Simulation summary

Formula  Theory  Remark  Result
F-43m BP(110) on top of F-43m DyNiSb(110)  r2SCAN+rVV10  -  ideal work of separation 2.10 J/m2; shortest film–substrate distance 2.16 Å; interface dipole potential 1.80 eV
P6₃/mmc PtSn(10-10) on top of P-3m1 NiTe₂(0001)  r2SCAN+rVV10  -  ideal work of separation 0.83 J/m2; shortest film–substrate distance 2.86 Å; contact potential difference Φ(PtSn) − Φ(NiTe₂) -0.17 eV
Pnma Na2S5(110) on Pm-3m RbGeI3(110)  r2SCAN+rVV10  -  ideal work of separation 0.28 J/m2; shortest film–substrate distance 3.12 Å; interface dipole potential -0.14 eV
P-42₁m BaS₃(001) on top of P2/c ScNbO₄(010)  r2SCAN+rVV10  -  ideal work of separation 0.57 J/m2; shortest film–substrate distance 2.60 Å; interface dipole potential 0.53 eV
TiN(001)–Ni₂B(112) (CuAl2 type) interface  r2SCAN+rVV10  -  ideal work of separation 2.64 J/m2; work of adhesion W_ad (at most 2γ_metal) 2.64 J/m2; vertical distance across the interface 1.78 Å
In(101)–RhSi(001) (FeSi type) interface  r2SCAN+rVV10  -  ideal work of separation 1.86 J/m2; work of adhesion W_ad (at most 2γ_metal) 1.03 J/m2; contact angle 0 °; vertical distance across the interface 2.15 Å
Ti(0001)–Hf-terminated SrHfO₃(101) (orthorhombic perovskite type) interface  r2SCAN+rVV10  this method failed a lab check: a work of adhesion's change between two substrates  ideal work of separation 2.20 J/m2; work of adhesion W_ad (at most 2γ_metal) 2.20 J/m2; contact angle 95 °
I4₁/amd Sn(100) on top of F-43m ZnSe(110)  r2SCAN+rVV10  this method failed a lab check: work of separation  ideal work of separation 0.41 J/m2
I4/m Nb₅Se₄(110) on top of Fm-3m LuS(100)  r2SCAN+rVV10  -  ideal work of separation 1.14 J/m2; shortest film–substrate distance 2.69 Å; contact potential difference Φ(Nb₅Se₄) − Φ(LuS) 1.55 eV
Pnma Cd₂GeAs₄(001) on top of Fm-3m BaS(100)  r2SCAN+rVV10  -  ideal work of separation 0.39 J/m2; shortest film–substrate distance 2.59 Å; interface dipole potential 1.14 eV
I-42d CuAlSe₂(110) on top of F-43m BP(110)  r2SCAN+rVV10  -  ideal work of separation 0.98 J/m2; shortest film–substrate distance 2.06 Å; interface dipole potential -0.59 eV
R3c Ag3AsS3(11-20) on P21/c GeS2(001)  r2SCAN+rVV10  -  ideal work of separation 0.33 J/m2; shortest film–substrate distance 2.60 Å; interface dipole potential 0.70 eV
Pm-3m NiAl(110) on top of Pm-3m FeCo(110)  r2SCAN+rVV10  -  ideal work of separation 4.65 J/m2; shortest film–substrate distance 2.47 Å; contact potential difference Φ(NiAl) − Φ(FeCo) -0.15 eV
Cmcm MgTi2O5(001) on R-3m LiCoO2(0001)  r2SCAN+rVV10  -  ideal work of separation 1.48 J/m2; shortest film–substrate distance 1.87 Å; interface dipole potential 0.74 eV
Pm-3m LaMg(100) on top of P6₃/mmc Co(10-10)  r2SCAN+rVV10  -  ideal work of separation 3.07 J/m2; shortest film–substrate distance 2.74 Å; contact potential difference Φ(LaMg) − Φ(Co) -2.31 eV
Cmcm NiB(111) on P-4m2 Ga2AsP(100) [zincblende (110)]  r2SCAN+rVV10  this method failed a lab check: work of separation  ideal work of separation 1.54 J/m2
P4/nmm ZrS(001) on top of P-3m1 La₂O₂S(01-11)  r2SCAN+rVV10  this method failed a lab check: work of separation  ideal work of separation 0.54 J/m2
R3m GeTe(11-20) on top of P-4m2 InGaAs₂(100) [zincblende (110)]  r2SCAN+rVV10  -  ideal work of separation 0.55 J/m2; shortest film–substrate distance 2.54 Å; interface dipole potential 0.35 eV
Ni(001)–Ta-terminated TaN(0001) (ε-TaN structure) interface  r2SCAN+rVV10  -  ideal work of separation 5.65 J/m2; work of adhesion W_ad (at most 2γ_metal) 5.65 J/m2; contact angle 20 °; vertical distance across the interface 1.82 Å
I4/mmm Ca₄Bi₂O(001) on top of P6₃mc ZnO(10-10)  r2SCAN+rVV10  -  ideal work of separation 1.14 J/m2; shortest film–substrate distance 2.22 Å; interface dipole potential -0.44 eV
Cu(001)–SnO(001) (litharge type) interface  r2SCAN+rVV10  this method failed a lab check: a work of adhesion's change between two substrates  ideal work of separation 1.29 J/m2; work of adhesion W_ad (at most 2γ_metal) 1.29 J/m2; contact angle 111 °
Pnma YCuS₂(100) on top of Fm-3m KCl(100)  r2SCAN+rVV10  -  ideal work of separation 0.30 J/m2; shortest film–substrate distance 2.72 Å; interface dipole potential 1.58 eV
Bi(0001)–O-terminated PdCoO₂(0001) (delafossite type) interface  r2SCAN+rVV10  this method failed its lab check  ideal work of separation 1.60 J/m2; work of adhesion W_ad (at most 2γ_metal) 0.62 J/m2; contact angle 0 °
Pm-3m LaPb₃(110) on top of Pm-3m YPt₃(110)  r2SCAN+rVV10  -  ideal work of separation 3.12 J/m2; shortest film–substrate distance 2.70 Å; contact potential difference Φ(LaPb₃) − Φ(YPt₃) -1.58 eV